Computed values

## trigonal Fr₂TeAt₆ (space group P3̄m1)
r2SCAN+rVV10 results
cell volume per atom: 48 Å^3/atom